1. wurtzite InP(10-10) surface, 7.3 Å film: PBE surface energy 0.5 J/m² [experimental value: InP (F-43m): surface energy = 0.86 J/m² ((110) face, fracture surface energy)]
2. RuNiAl2 (P4/mmm), (110) surface, 4.2 Å film: PBE (remark: doubtful: it includes the strain energy of another functional's geometry) surface energy 2.0 J/m²
3. rhombohedral InO4ScZn(11-20) surface (R3m, #160), 5.1 Å film: SevenNet-0 (machine-learned potential) surface energy 1.0 J/m²
4. Ga3P2As (Imm2), (100) surface, 7.8 Å film: PBEsol+D3 (remark: doubtful: it includes the strain energy of another functional's geometry) surface energy 1.0 J/m²
5. cubic PbTe(110) surface (Fm-3m, #225), 18.1 Å film: LDA surface energy 0.4 J/m²
6. hexagonal NW(11-20) surface (P-6m2, #187), 7.1 Å film: r²SCAN surface energy 1.9 J/m²
7. trigonal FeMnNi(11-20) surface (P3m1, #156), 3.6 Å film: MACE-MPA-0 (machine-learned potential) surface energy 2.3 J/m²
8. tetragonal Ge2Ni2Sr(100) surface (I4/mmm, #139), 6.2 Å film: PBE (remark: doubtful: it includes the strain energy of another functional's geometry) surface energy 1.0 J/m²
9. tetragonal As2BaCr2(101) surface (I4/mmm, #139), 7.8 Å film: PET-OMat-S (machine-learned potential) (remark: not the ground state) surface energy 0.9 J/m²
10. hcp Cu(0001) surface (P6_3/mmc, #194), 6.4 Å film: PBE surface energy 1.2 J/m² [experimental value: Cu (Fm-3m): mean surface energy = 1.65 J/m² (solid-vapour)]
11. epsilon-NTi2(100) surface (P4_2/mnm, #136), 7.4 Å film: PBE surface energy 2.7 J/m²
12. orthorhombic F4Pt(100) surface (Fdd2, #43), 13.9 Å film: PET-OMat-S+D3(BJ) (machine-learned potential) surface energy 0.8 J/m²
13. MgSiO3 (C2/m), (100) surface, 20.7 Å film: rigid-ion Morse (force field) surface energy 1.2 J/m²
14. Si2C (C2221), (010) surface, 3.7 Å film: PBEsol (remark: doubtful: it includes the strain energy of another functional's geometry) surface energy 1.2 J/m²
15. MnZn (Pm-3m), (110) surface, 10.4 Å film: PBEsol surface energy 1.9 J/m²
16. Ba2SrPt3Sb3 (R32), (10-10) surface, 9.1 Å film: PBEsol surface energy 0.8 J/m²
17. tetragonal FeNi2(110) surface (I4/mmm, #139), 8.9 Å film: EAM (force field) surface energy 1.8 J/m²
18. orthorhombic CuSn4(010) surface (Ccce, #68), 18.1 Å film: PBEsol (remark: doubtful: it includes the strain energy of another functional's geometry) surface energy 0.4 J/m²
19. chalcostibite CuS2Sb(100) surface, 15.0 Å film: r2SCAN+rVV10 surface energy 0.6 J/m²
20. Al (Fm-3m), (001) surface, 6.0 Å film: r2SCAN+D4 surface energy 1.2 J/m² [experimental value: Al (fcc, Fm-3m): mean surface energy = 1.1 J/m²]
21. TiO2-II (Pbcn), (100) surface, 6.8 Å film: MACE-MPA-0+D3(BJ) (machine-learned potential) surface energy 1.5 J/m² [experimental value: TiO2 (rutile, P42/mnm): mean surface energy = 2.2 J/m² (anhydrous surface)]
22. rhombohedral ordered Sn0.5Ge0.5Se(11-20) surface (R3m, #160), 4.1 Å film: PBE surface energy 0.1 J/m²
23. tetragonal ordered InP0.5As0.5(110) surface (I-42d, #122), 4.3 Å film: PBE surface energy 0.4 J/m²
24. Heusler TiCo2Mn (Fm-3m), (110) surface, 6.2 Å film: r²SCAN (remark: doubtful: it includes the strain energy of another functional's geometry) surface energy 2.6 J/m²